r²SCAN-D4//ωB97X-D3(BJ) run on gas-phase dissociative ionization e⁻ + ZnMe(OPh) → ZnMe⁺ + OPh + 2 e⁻ (remark: not checked against measurements) finished: thermochemical threshold energy at 0 K = 10.48 eV
PBE0-D3(BJ)//ωB97X-D3(BJ) run on gas-phase dissociative attachment (e + Sn(SH)2 → SH + Sn(SH)⁻) (remark: not checked against measurements) finished: thermochemical threshold energy at 0 K = 1.92 eV
B2GP-PLYP-D3(BJ)//ωB97X-D3(BJ) run on electron-impact ion-pair formation from gas-phase SF2Br giving SF2⁺ and Br⁻ (remark: not checked against measurements) finished: thermochemical threshold energy at 0 K = 7.24 eV
B2GP-PLYP-D3(BJ)//ωB97X-D3(BJ) run on gas-phase dissociative electron attachment e⁻ + InMe(OH) → InMe + OH⁻ (remark: not checked against measurements) finished: thermochemical threshold energy at 0 K = 0.68 eV
CCSD(T)//ωB97X-D3(BJ) run on reaction RhCl2(NH2)(g) + e⁻ → RhCl2⁻(g) + NH2⁺(g) + e⁻ (remark: not checked against measurements; a large triples correction; a ground state's spin is unsure) finished: thermochemical threshold energy at 0 K = 10.06 eV
PBE0-D3(BJ)//ωB97X-D3(BJ) run on the gas-phase dissociative electron attachment e⁻ + MoO2Cl(OtBu) → MoOCl(OtBu)⁻ + O (remark: not checked against measurements) finished: thermochemical threshold energy at 0 K = 4.77 eV
PBE0-D3(BJ)//ωB97X-D3(BJ) run on gas-phase dissociative electron attachment e⁻ + Si(OMe)3(OEt) → Si(OMe)2(OEt) + OCH3⁻ (remark: not checked against measurements) finished: thermochemical threshold energy at 0 K = 3.65 eV
r²SCAN-D4//ωB97X-D3(BJ) run on dissociative attachment (e + AsI → As + I⁻, gas phase) (remark: not checked against measurements) finished: thermochemical threshold energy at 0 K = -0.75 eV
ωB97M-V//ωB97X-D3(BJ) run on the gas-phase dissociative electron attachment e⁻ + GeCl(NH2)3 → GeCl(NH2)2⁻ + NH2 (remark: not checked against measurements) finished: thermochemical threshold energy at 0 K = 1.20 eV
PBE0-D3(BJ)//ωB97X-D3(BJ) run on gas-phase DEA reaction SiHFClBr + e⁻ → SiHClBr⁻ + F (remark: not checked against measurements) finished: thermochemical threshold energy at 0 K = 3.96 eV
B2GP-PLYP-D3(BJ)//ωB97X-D3(BJ) run on gas-phase ion-pair formation e⁻ + GaCl(NEtMe) → Ga(NEtMe)⁺ + Cl⁻ + e⁻ (remark: not checked against measurements) finished: thermochemical threshold energy at 0 K = 6.31 eV
CCSD(T)//ωB97X-D3(BJ) run on gas-phase DEA reaction LaF2 + e⁻ → LaF⁻ + F (remark: not checked against measurements) finished: thermochemical threshold energy at 0 K = 5.75 eV